First-principles data

Q: What does DFT-r2SCAN give for KMnRhS3 in Cmcm?
A: The net moment per magnetic atom with spins free to turn is 0.00 μB.

Q: What does r2SCAN+U give for Na2MnScO3F in P4/nmm?
A: The net moment per magnetic atom with spins free to turn is 0.00 μB.